According to r2SCAN+rVV10, AgCu2TaSe4 (space group No. 111) has an atomic volume of 24.2 Å³ per atom. According to r2SCAN+U, Sn2SiO4 (space group No. 15) has a D_calc of 4.09 g/cm^3 and an E_hull (compound itself excluded from the hull) of 54 meV per atom. According to r2SCAN+U, AgNiFeF6 (space group No. 102) has a calculated smallest direct gap of 1.54 eV. According to r²SCAN, K2SnAs2 (space group No. 72) has a net spin moment of 0.00 μB per atom. At the r2SCAN+rVV10 level, Li2EuPb (space group No. 225) shows an atomic volume of 22.1 Å³ per atom. According to r2SCAN+rVV10, rocksalt HoS has a D_calc of 8.05 g/cm^3 and an electronic density of states at the Fermi level N(EF) of 0.41 per eV per atom. According to a study of an altermagnet's splitting in HSE06 (with r2SCAN's k-mesh correction), KMn2H5 (space group No. 23) (remark: from a coarse k-mesh) has a HSE06-calculated average altermagnetic (AM) splitting of opposite-spin bands of 0.117 eV. According to an optimally tuned hybrid (PBE-based), CuZnBS3 (space group No. 20) has a short-range HFX fraction αSR (tuned) of 26.5 % and a Wannier function spread (tuning orbital) of 0.63 Å². According to HSE06, Ba2AcSbO6 (space group No. 148) has a net spin moment of 0.00 μB per atom. According to r2SCAN+U, MgFeMo2O8 (space group No. 13) has an atomic volume of 11.0 Å³ per atom. According to r2SCAN+rVV10, Y2GeIBr (space group P3m1) has an atomic volume of 30.7 Å³ per atom. At the HSE06 level, GePN3 (space group P21) shows a calculated smallest direct gap of 5.51 eV.